First-principles data

crystal	symmetry	case	functional	remark	result
amorphous In-Zn mixed oxide with a molar In-to-Zn ratio of 1:1	-	In atom (with a share of the trapped electrons; neighbours O at 2.19, 2.23, 2.25, 2.36 and 2.62 Å; nearest metal Zn at 2.95 Å; 1.92 Å from the defect) at an O vacancy (charge 0; the missing O was bonded to 1 In and 3 Zn; nearest metals In at 1.9 Å, Zn at 2.0 Å, Zn at 2.3 Å, Zn at 2.4 Å and In at 2.9 Å)	LAK on r2SCAN geometries	such values missed their lab check, which had only other elements; a learned potential made the glass; it may ionize in a larger cell	QCC C_Q for In-115 -116 MHz; electric-field-gradient (EFG) asymmetry η 0.68
SiHCl3 adsorbed on Ni/Si-terminated NiSi(111) precovered with 2.6 PF3 per nm²	-	1.16 nm² cell	rev-vdW-DF2	this method missed its lab check on clean surfaces	adsorption energy E_ads (negative = bound) -0.36 eV; adsorption energy penalty vs. the clean surface (positive = weaker binding) 0.04 eV
an N vacancy near the interface of Si3N4 on Si(001)	-	0.5 Å into the Si from interface 2, at a site bonded to 3 Si	HISS	one site in one model; the carrier is trapped on other atoms nearby; its rebonding leaves an atom further out short of a bond; not converged with the cell's size; the same calculation in HSE06 missed its lab check	(0/-1) charge transition level above the Si VBM 0.75 eV
ethanethiol inhibitor adsorbed on uncovered Cu(110)	-	coverage 0.93 per nm², intact	r2SCAN+rVV10	-	shortest S_ads–Cu_surf bond distance 2.24 angstrom; maximum change in S–H bond length upon adsorption 0.010 angstrom
Ru(chd)(CO)3 adsorbed on Ru(10-15) precovered with 5.9 O per nm²	-	1.69 nm² cell, chd: 1,3-cyclohexadiene	rev-vdW-DF2	a ligand is bound by another atom than usual; the layer rearranges into a higher form than its reference, and a lower one may exist; an adsorbed state may be short-lived; the search may have missed a lower arrangement of the layer	maximum C-O bond length within the adsorbate 1.25 angstrom
AlP	F-43m	in shear on (111) along [11-2], other stresses relaxed	r2SCAN	-	normal strain εn across the shear plane at γ = 42% -2.6 %; normal strain εn across the shear plane at γ = 45.5% -3.1 %; normal strain εn across the shear plane at γ = 49% -3.8 %
amorphous SiO2 with 4.1 OH per nm²	-	band of the Si-O stretch of OH bonded to Si (the lower in wavenumber of 2 such; one mode per cell) at the reacting site after the step O-H* + SiMe2(NMe2)2 → O-SiMe(NMe2)2* + CH4, 1.5 nm² cell	r2SCAN+rVV10	one small patch, and a learned potential made the glass; the product may have lower forms	average bond length for the stretching mode 1.626 angstrom; interatomic force constant along the bond axis, from the Cartesian Hessian 25.9 eV/Å²
a-InGaZnO (In:Ga:Zn = 3:1:1)	-	O atom (bonded to 2 In, 1 Ga and 1 Zn; 3.65 Å from the defect) at interstitial H (charge +1; as a hydroxyl; nearest metals In at 2.6 Å, In at 2.6 Å, In at 2.6 Å, Ga at 2.7 Å and In at 2.8 Å)	r2SCAN	not checked against measurements; a learned potential made the glass; includes a lasting rearrangement of the glass; without the cell's charged background, about 0.2 eV higher per unit of positive charge; with the core hole its sign may differ	O 1s binding energy shift without final-state effects, relative to the O average in the defect-free film 0.10 eV; change in the atom's initial-state O 1s binding energy on introducing the defect -0.19 eV
hydroxylated monoclinic HfO2(-111), with 2.3 terminal OH and 2.3 bridging OH per nm²	-	C atom (in C2H6ClSi; bonded to 3 H and Si; one of 2 alike) of reacted SiMe2Cl2 (split into C2H6ClSi (on Hf and O) and Cl (on Hf)), coverage 0.76 per nm²	HSE06 ΔSCF on r2SCAN+rVV10 geometries	not checked against measurements; other products may be lower	core-level C 1s binding-energy shift (relative to C bonded to 3 H and Si in gaseous SiMe2Cl2) -1.34 eV
Si(100)-(2×1) with H-Si-Si-H surface dimers	-	reaction Si-H* + V(NMe2)4 → Si-V(NMe2)3* + HNMe2 (ligand exchange on a hydrogen-ended surface), 1.18 nm² cell	r2SCAN+rVV10	-	bond distance of the new V-Si bond in the product state 2.55 angstrom
Al	Fm-3m	Br migration by the interstitial mechanism, under 1 bar each of HBr and H2, as if the solution stayed dilute and no compound formed	r2SCAN+rVV10 + harmonic transition-state theory on rescaled r2SCAN geometries and vibrations	not checked against measurements; the small cell strains the interstitial, raising its energy; the small cell strains the saddle, raising its energy; the barrier differs much at the rougher settings that chose the path	log10 permeability in atoms/(m·s) at 100 °C -58.6; log10 permeability in atoms/(m·s) at 400 °C -24.6; log10 permeability in atoms/(m·s) at 800 °C -8.8
inward migration of O at the mixed Si/Ti-terminated (131) surface of C54-TiSi2	-	axes a < b < c, the most weakly bound atom of an adsorbed layer of 9.5 O atoms/nm² (7 per cell), with the others left on the surface, from its most stable site on the surface to that up to 2.15 Å deep	rev-vdW-DF2 + harmonic transition-state theory	not checked against measurements	log₁₀ rate constant (s⁻¹) at 200 °C 2.2; log₁₀ rate constant (s⁻¹) at 300 °C 4.1; log₁₀ rate constant (s⁻¹) at 400 °C 5.4
MgZnSe2	P-4m2	arsenic replacing magnesium (As_{Mg}), an ordered alloy	r2SCAN+rVV10 with HSE06 band edges	the host's gap may be too narrow	E(+1/+2) - E_VBM 0.36 eV; E_CBM - E(+1/+2) 2.58 eV; E(0/+1) - E_VBM 1.95 eV; E_CBM - E(0/+1) 0.99 eV; E(-1/0) - E_VBM 2.48 eV; E_CBM - E(-1/0) 0.46 eV
polar Pca2₁ phase of HfO2 with 6.25 cat.% La and compensating vacancies on 1.56% of O sites	-	clamped to the polar phase's (111) plane at +3% biaxial strain, in its own lowest orientation, one quasi-random Hf30La2O63 cell	r2SCAN+rVV10	-	average Bader charge of La 2.15 e; average Bader charge of Hf 2.73 e; average Bader charge of O -1.37 e
a-InGaZnO (In:Ga:Zn = 5:1:3)	-	O atom (neighbours Ga at 1.82 Å (which has 3 O), Ga at 1.83 Å (4 O), Zn at 2.08 Å (5 O); 3.19 Å from the defect) at an O vacancy holding one H (charge 0; as H on metal; the missing O was bonded to 1 Ga and 2 Zn; nearest metals Zn at 1.6 Å, Zn at 2.0 Å, Ga at 2.3 Å, In at 3.1 Å and Ga at 3.4 Å)	LAK on r2SCAN geometries	not checked against measurements; a learned potential made the glass; it may ionize in a larger cell; this form is never the stable one in HSE06	one-third of the trace of the ¹⁷O hyperfine tensor -57.1 MHz; ¹⁷O hyperfine coupling Axx (smallest-magnitude principal value) -48.6 MHz; oxygen-17 principal hyperfine parameter A of intermediate magnitude -48.9 MHz; ¹⁷O HFC tensor principal value of greatest magnitude -74.0 MHz
luzonite Ga3AlAs4	-	selenium replacing arsenic (Se_{As}), an ordered alloy	r2SCAN with HSE06 band edges + a hydrogenic model with r2SCAN's band mass	this method missed its lab check	E(0/+1) - E_VBM 1.66 eV; E_CBM - E(0/+1) 0.01 eV